First-principles data

At the HSE06 on r2SCAN geometries level, an O atom (bonded to 2 In and 2 Zn; 3.01 Å from the defect) at an O vacancy holding one H (charge -1; as H on metal; the missing O was bonded to 2 In and 1 Ga; nearest metals In at 1.6 Å, In at 2.0 Å, In at 2.9 Å, In at 3.5 Å and Ga at 3.5 Å) in low-density non-crystalline InGaZnO4 (mass density 5.24 g/cm³) (remark: such values missed their lab check; a learned potential made the glass; metals trap two of the electrons, and in HSE06 such forms are almost never as stable as charge +1) shows a quadrupole coupling C_Q of ¹⁷O of 3.89 MHz.